Formula  Symmetry  System  Method  Remark  Result
isolated Mo adatom at an Co-alloyed close-packed step edge on Mo(110) (Co in alternate edge sites)  -  -  transition-state theory on PBEsol  the same calculation in r2SCAN+rVV10 missed its lab check on barriers; the added element's arrangement is assumed  hopping rate per path along the step edge, at its foot, at 25 °C 12 s⁻¹; hopping rate per path along the step edge, at its foot, at 100 °C 2400 s⁻¹; hopping rate per path along the step edge, at its foot, at 250 °C 990000 s⁻¹; hopping rate per path along the step edge, at its foot, at 400 °C 2.8e+07 s⁻¹
Al-terminated θ-CuAl2(110) with a flat, clean surface  -  cut with its top layer 1.35 Å above the next (Al) layer, termination variant 1, 163 Å² surface cell  DFT-r2SCAN  -  first-to-second-layer spacing relaxation, Δd12 (contraction negative) -9.2 %
interstitial molecular O2 in amorphous indium gallium oxide (In:Ga = 1:2)  -  charge -1, as a superoxide ion, with O bonded to Ga at 2.00 Å, and O bonded to no metal  DFT-r2SCAN  a learned potential made the glass  O–O bond length 1.318 Å; highest harmonic frequency from a partial Hessian of the defect atoms only 1184 cm^-1; mean Bader charge on those oxygen atoms -0.42 e
amorphous SiO2 surface with an OH density of 4.1 nm⁻²  -  reaction O-[C3H9Si]* + Ru(acac)2(CO)2 → O-Ru(acac)(CO)2* + [C3H9Si]acac (Ru(acac)2(CO)2 = bis(acetylacetonato)dicarbonylruthenium) at a full inhibitor layer of (dimethylamino)trimethylsilane (bound by SiMe3(NMe2) + H* → SiC3H9* + C2H7N; 2.8 per nm²), less one molecule per cell,, 1.45 nm² cell, gas at 10 Pa  transition-state theory on optB88-vdW//r²SCAN+rVV10  not checked against measurements; a higher saddle may lie on the way; crowded by its periodic images; one patch of a glass that a learned potential made; the slab has a lower form; with estimated vibrations  log10 of the net turnover frequency in s⁻¹ at 150 °C, neglecting competing reactions -28.0; log10 of the net turnover frequency in s⁻¹ at 250 °C, neglecting competing reactions -23.4; log10 of the net turnover frequency in s⁻¹ at 350 °C, neglecting competing reactions -20.2
(Mg, Zr)-codoped w-AlN with Mg on 12.5% and Zr on 12.5% of cation sites  -  stress-free, one quasi-random Al36Mg6Zr6N48 cell  DFT-PBEsol  the same calculation in r2SCAN+rVV10 missed its lab check  ε∞,⊥ 5.18; electronic dielectric constant along [0001] 5.50
β-Si3N4  P6_3/m, #176  defect pair of C substituting for Si and Mg substituting for Si, charge 0, C1 symmetry  PBEsol at r²SCAN's lattice  further local modes may be missing  d_min(C–N) at the defect 1.319 Å
monoclinic ZrO2  P2_1/c, #14  Zn substituting for Zr, charge -2, atom: O with 2 Zr at 1.99 to 2.01 Å and 1 Zn at 2.20 Å, 2.2 Å from the defect  HSE06 ΔSCF on r²SCAN geometries  such values missed their lab check  O 1s core-level shift relative to the same site in the perfect crystal -0.83 eV; O 1s core-level binding energy shift relative to the average over O sites in the perfect crystal -1.08 eV
amorphous InGaZnO4  -  O atom (bonded to 1 In, 1 Ga and 2 Zn; 3.99 Å from the defect) at interstitial H (charge -1; as a hydroxyl; nearest metals Ga at 2.5 Å, Ga at 2.5 Å, Ga at 2.8 Å, Ga at 2.9 Å and In at 3.0 Å)  DFT-r2SCAN  not checked against measurements; a learned potential made the glass; metals trap two of the electrons, and in HSE06 such forms are almost never as stable as charge +1; includes a lasting rearrangement of the glass; without the cell's charged background, about 0.2 eV higher per unit of positive charge; with the core hole its sign may differ  initial-state chemical shift of the O 1s binding energy from its mean in the defect-free film 0.59 eV; initial-state chemical shift of the O 1s XPS binding energy from the same atom's defect-free value 0.05 eV
4H-SiC  -  defect pair of a C-on-Si antisite defect and interstitial C, 4H polytype, charge +2, Cs symmetry, local vibrational mode: the 3rd highest of 5  DFT-r2SCAN  -  change in harmonic wavenumber when both of the defect's carbon-12 atoms are replaced by carbon-13 -24.5 cm^-1
Pt2YSi2  P4/nmm, #129  r2SCAN structure  DFT-r2SCAN  -  ⟨vF⟩ 6.35 ×10⁵ m/s
gas-phase dissociative electron attachment e⁻ + Nb(NtBu)(NEt2)2 → Nb(NtBu)(NEt2)⁻ + NEt2  -  -  ωB97M-V//ωB97X-D3(BJ)  not checked against measurements; a ground state's spin is unsure; spin-contaminated  thermochemical threshold at 0 K 3.15 eV
diamond-structure Ge (Fd-3m) in which Al replaces 1.56% of the atoms (N_Al = 6.8×10²⁰ cm⁻³)  -  periodic array of neutral dopants, at the undoped r2SCAN lattice, no spin-orbit coupling, conduction band edge taken at L  LAK on r²SCAN geometries  not checked against measurements  folding-corrected band slope dE/dk at the Fermi surface relative to the undoped band's 0.99; spectral weight of the unfolded band at the Fermi surface 96 %; Al contribution to the band at the Fermi level 1.8 %; pre-doping band weight on the replaced atom at EF 1.6 %
reaction Al(CH3CH(CH2)CH3)2(Cp)* → Al(CH3CH(CH2)CH3)2* + (Cp)* on Al-terminated Al3Ti(110)  -  -  optB88-vdW//rev-vdW-DF2  the same calculation in rev-vdW-DF2 missed its lab check  activation barrier relative to the adsorbed reactant 0.21 eV; energy of the activated complex relative to the reactant in the gas phase -0.79 eV
C atom adsorbed on Ru(0001) at an O precoverage of 3.9 nm⁻²  -  1.02 nm² cell  RPBE//rev-vdW-DF2  the same calculation in rev-vdW-DF2 missed its lab check on clean surfaces  formation energy referenced to gas-phase CH4 and H2 2.19 eV; ΔE_ads relative to the clean surface (positive = weaker adsorption) 0.73 eV
Al/Ir-terminated IrAl(110) with adsorbed cyclo-C(CH2CH3)CH2CH2CHCH  -  -  r²SCAN+rVV10//rev-vdW-DF2  the same calculation in rev-vdW-DF2 missed its lab check  formation energy referenced to gas-phase CH4 and H2 5.66 eV
the gas-phase dissociative electron attachment e⁻ + SiCl2(NMe2) → SiCl2 + NMe2⁻  -  -  CCSD(T)//ωB97X-D3(BJ)  not checked against measurements  thermochemical threshold at 0 K 1.77 eV
bixbyite In2O3  Ia-3, #206  B substituting for In, on the 24d site with 6 O neighbours at a mean 2.19 Å, with the pure elements as reservoirs  DFT-HSE06  not checked against measurements  formation energy with the Fermi level at midgap 0.12 eV; thermodynamically stable charge state at EF = E_VBM + Eg/2 0.00 e; formation energy in the +4 charge state with the Fermi level at the valence band maximum -3.15 eV; formation energy in the +2 charge state with the Fermi level at the valence band maximum -2.19 eV; formation energy in the 0 charge state with the Fermi level at the valence band maximum 0.12 eV
nitrogen incorporated in place of oxygen in an amorphous In-Zn-O network (In-to-Zn ratio of 2 to 1)  -  at an O site originally bonded to In at 2.05 Å, In at 2.10 Å, In at 2.20 Å, In at 2.34 Å  DFT-HSE06  a learned potential made the glass; not checked against measurements, and a related check on crystals missed; the RPA puts such levels lower in energy; one site in one model  (+1/−1) charge transition level below the CBM -0.29 eV
gaseous BrCl  -  name: bromine monochloride  ωB97X-D3(BJ)  -  interatomic distance d(Br-Cl) 2.129 Å
non-crystalline In–Ga–Zn oxide with [In]:[Ga]:[Zn] = 1:1:4  -  Zn atom (with a share of the trapped electrons; neighbours O at 1.93 and 2.03 Å; nearest metal Zn at 2.42 Å; 1.53 Å from the defect) at an O vacancy (charge 0; the missing O was bonded to 1 In and 3 Zn; nearest metals Zn at 1.5 Å, Zn at 1.7 Å, Zn at 1.8 Å, In at 2.3 Å and Zn at 3.3 Å)  LAK ΔSCF on r²SCAN geometries  not checked against measurements; a learned potential made the glass  ΔBE(Zn 2p) relative to the Zn mean in the defect-free film 0.80 eV
MgO  Fm-3m, #225  Au at an interstitial site  DFT-HSE06  a lower state may be missing; spin-orbit coupling matters here, and is left out; less sure for a partly filled d or f shell; a charge may not be stable; the host's gap may be too narrow; this method missed its lab check  (0/−1) charge transition level above the VBM 5.24 eV; (0/−1) charge transition level below the CBM 1.30 eV
one Rh atom on a suspended 1H-MoS2 monolayer having a single upper-face S vacancy, with 2% biaxial tensile strain  -  -  r²SCAN+rVV10  this method missed its lab check  binding energy at the most stable site, relative to the free atom (positive = bound) 4.90 eV; transition-state energy relative to the isolated atom, for passage through the sheet -1.32 eV; most favorable site energy measured from bulk rhodium 0.89 eV; ΔETS for passing through the sheet (ref. bulk Rh) 4.46 eV; energy at the global minimum site vs. adatom on the pristine sheet -1.81 eV; saddle-point energy for permeation through the sheet, relative to an adatom on the pristine sheet 1.77 eV
bare CoSi2(111) slab whose topmost trilayer is Si–Co–Si  -  surface Si atom (bonded to 3 Co and 2 Si, and to N of the adsorbate; 0.1 Å above the adsorbate-free surface's top heavy atom) beside intact adsorbed Sn(NMe2)4, coverage 0.91 per nm²  r²SCAN on r²SCAN+rVV10 geometries  partly dissociated, with a bond stretched by over 18%; at best metastable, as a reacted form is lower  ground-state QTAIM charge of Si 0.99 e; QTAIM charge of Si in the presence of the core hole, including the hole's charge 0.11 e
CH3CCHCCH* dissociation to CH2CCHCCH* + H* on the CoAl(110) surface exposing both Al and Co  -  -  r²SCAN+rVV10//rev-vdW-DF2  not checked against measurements; the slab's lower magnetic state isn't used  energy of reaction with all species adsorbed separately -0.46 eV